crystal & symmetry & system & method & remark & result \\
\hline
VRu2WN4 & P3m1 & - & r²SCAN & - & electronic DOS in a window of about ±0.2 eV centered on the Fermi energy 0.683 states/eV per atom \\
LiMgBN₂ & I4̄m2 & - & GGA-PBEsol & - & volume per atom 13 Å³/atom \\
Sr2Cr3O3S2 & Pbam & - & r²SCAN & doubtful: it includes the strain energy of another functional's geometry & E_form -2.0 eV atom⁻¹ \\
Ti4Mn3Ru & Pmmm & - & r²SCAN & doubtful & electronic DOS in a window of about ±0.2 eV centered on the Fermi energy 0.707 states/eV per atom; spin polarisation near the Fermi level -70.01 %; largest atomic spin magnetic moment 1.540 μ_B \\
3R-tantalum diselenide & - & under an applied pressure of 4 GPa & r2SCAN+D3(BJ) & - & relative volume change -7.154 % \\
HgZr₂Mo & P4/mmm & - & PET-OMat-S (machine-learned potential) & - & bulk modulus B 103 GPa \\
CuSb & P2₁/m & - & HSE & - & electronic DOS in a window of about ±0.2 eV centered on the Fermi energy 0.328 states/eV per atom; average vF 11.48 10⁵ m/s \\
MgZn₂InGaO₆ & Pm & +0.5% (001) biaxial strain & GGA-PBEsol & - & calculated direct gap Eg,dir 0.876 eV \\
Nb3Cr5 & Im-3m & - & RPA@PBEsol & doubtful: it includes the strain energy of another functional's geometry & E_form 0.1 eV atom⁻¹ \\
Ba₂Sr₂SnS₅ & P1 & 44% unlike-species pairs, P1 ordering & GGA-PBEsol & - & calculated energy gap 1.6 eV \\
Ag₃In₄Sn & P4mm & - & GGA-PBEsol & doubtful & electronic DOS in a window of about ±0.2 eV centered on the Fermi energy 0.340 states/eV per atom \\
SrZrBiSbO8 & Cm & - & r²SCAN & - & orientationally averaged effective hole mass (harmonic average) 2.658 m0 \\